First-principles data

Task: estimate the HSE06 result for a defect pair of a Si vacancy and Te at the Si position (VSi–TeSi) in 4H-silicon carbide (#186) (at the energy minimum of the migration path) (remark: not checked against measurements).
Answer: lowest eigenvalue of the elastic dipole tensor in charge state -2, with the Fermi level at the VBM (positive for lattice expansion) -5.5 eV, intermediate principal value of the elastic dipole tensor (positive = expansive) for charge state -2, Fermi level at the VBM 8.9 eV and most positive principal value of the elastic dipole tensor for charge state -2, Fermi level pinned at the VBM (positive for an expansive defect) 18.7 eV

Task: estimate the DD-r²SCAN result for Ru on Hf's site in monoclinic HfO2 (P21/c) (in its lowest form at each charge) (remark: the supercell may bias an open shell's anisotropy; not checked against measurements).
Answer: minimum principal component of the elastic dipole tensor for q = 0 (positive = expansive) -10.4 eV, intermediate eigenvalue of the elastic dipole tensor in charge state 0 (positive for lattice expansion) -2.0 eV and P_1 in the 0 charge state (elastic dipole principal values ordered P_1 ≥ P_2 ≥ P_3, positive for dilatation of the crystal) 1.4 eV

Task: estimate the DD-r²SCAN result for a defect pair of F in an interstitial position and F at the O position (F_i–F_O) in monoclinic IGZO (#10) (ordered cations, ground-state configuration in each charge state) (remark: not checked against measurements).
Answer: minimum principal component of the elastic dipole tensor for q = 0 (positive = expansive) 7.0 eV, intermediate eigenvalue of the elastic dipole tensor in charge state 0 (positive for lattice expansion) 14.3 eV and P_1 in the 0 charge state (elastic dipole principal values ordered P_1 ≥ P_2 ≥ P_3, positive for dilatation of the crystal) 18.2 eV

Task: estimate the r2SCAN result for a defect pair of As on a lattice site and As on a lattice site (AsSi–AsSi) in silicon (energetically preferred configuration in each charge state) (remark: the pair may not be bound).
Answer: lowest eigenvalue of the elastic dipole tensor in charge state +2, with the Fermi level at the VBM (positive for lattice expansion) 3.5 eV, intermediate principal value of the elastic dipole tensor (positive = expansive) for charge state +2, Fermi level at the VBM 3.5 eV and most positive principal value of the elastic dipole tensor for charge state +2, Fermi level pinned at the VBM (positive for an expansive defect) 3.8 eV

Q: What does HSE06 give for Hf in an interstitial position (Hf_i) in alpha-quartz silica (#154) (at the energy minimum of the migration path) (remark: depends on the cell's size; a rival form or path lies close; not checked against measurements)?
A: The lowest eigenvalue of the elastic dipole tensor in charge state +4, with the Fermi level at the VBM (positive for lattice expansion) is -14.1 eV, the intermediate principal value of the elastic dipole tensor (positive = expansive) for charge state +4, Fermi level at the VBM is -5.1 eV and the most positive principal value of the elastic dipole tensor for charge state +4, Fermi level pinned at the VBM (positive for an expansive defect) is -2.7 eV.

Task: estimate the r2SCAN result for C on O's site next to interstitial Li in β-Ga2O3 (C2/m) (in its lowest form at each charge) (remark: not checked against measurements).
Answer: lowest eigenvalue of the elastic dipole tensor in charge state +1, with the Fermi level at the VBM (positive for lattice expansion) -2.9 eV, intermediate principal value of the elastic dipole tensor (positive = expansive) for charge state +1, Fermi level at the VBM 14.4 eV and most positive principal value of the elastic dipole tensor for charge state +1, Fermi level pinned at the VBM (positive for an expansive defect) 20.0 eV

Task: estimate the DD-r²SCAN result for a defect pair of Ge at the Al position and C at the N position (GeAl–CN) in aluminum nitride (energetically preferred configuration in each charge state) (remark: not checked against measurements).
Answer: lowest eigenvalue of the elastic dipole tensor in charge state +1, with the Fermi level at the VBM (positive for lattice expansion) 2.9 eV, intermediate principal value of the elastic dipole tensor (positive = expansive) for charge state +1, Fermi level at the VBM 4.0 eV and most positive principal value of the elastic dipole tensor for charge state +1, Fermi level pinned at the VBM (positive for an expansive defect) 9.6 eV

Task: estimate the r2SCAN result for Ca on Ga's site in wurtzite GaN (P63mc) (in its lowest form at each charge) (remark: not checked against measurements).
Answer: lowest eigenvalue of the elastic dipole tensor in charge state -1, with the Fermi level at the VBM (positive for lattice expansion) 13.0 eV, intermediate principal value of the elastic dipole tensor (positive = expansive) for charge state -1, Fermi level at the VBM 13.7 eV and most positive principal value of the elastic dipole tensor for charge state -1, Fermi level pinned at the VBM (positive for an expansive defect) 13.7 eV

Task: estimate the RPBE result for a Mo-vacancy complex (VNb–MoNb) in niobium (at the energy minimum of the migration path) (remark: a rival form or path lies close; the same calculation in PBEsol missed its lab check).
Answer: minimum principal component of the elastic dipole tensor (positive = expansive) -10.8 eV, median of the three elastic dipole tensor eigenvalues (positive when the crystal tends to expand) -10.7 eV and highest principal component of the elastic dipole tensor, P_max (positive for expansion of the host) -10.7 eV

Q: What does RPBE give for Mo on Ta's site next to a vacancy of Ta in Ta (Im-3m) (in the lowest form on its migration path) (remark: the same calculation in PBEsol missed its lab check)?
A: The minimum principal component of the elastic dipole tensor (positive = expansive) is -13.6 eV, the median of the three elastic dipole tensor eigenvalues (positive when the crystal tends to expand) is -12.5 eV and the highest principal component of the elastic dipole tensor, P_max (positive for expansion of the host) is -12.5 eV.

Task: estimate the DD-r²SCAN result for a defect pair of H in an interstitial position and F at the O position (H_i–F_O) in sapphire (aluminum oxide) (energetically preferred configuration in each charge state) (remark: not checked against measurements).
Answer: minimum principal component of the elastic dipole tensor for q = 0 (positive = expansive) 4.3 eV, intermediate eigenvalue of the elastic dipole tensor in charge state 0 (positive for lattice expansion) 7.7 eV and P_1 in the 0 charge state (elastic dipole principal values ordered P_1 ≥ P_2 ≥ P_3, positive for dilatation of the crystal) 15.6 eV

Q: What does r2SCAN give for F on O's site next to a vacancy of O in monoclinic ZrO2 (P21/c) (in its lowest form at each charge) (remark: not checked against measurements)?
A: The lowest eigenvalue of the elastic dipole tensor in charge state -1, with the Fermi level at the VBM (positive for lattice expansion) is -1.4 eV, the intermediate principal value of the elastic dipole tensor (positive = expansive) for charge state -1, Fermi level at the VBM is 0.5 eV and the most positive principal value of the elastic dipole tensor for charge state -1, Fermi level pinned at the VBM (positive for an expansive defect) is 8.4 eV.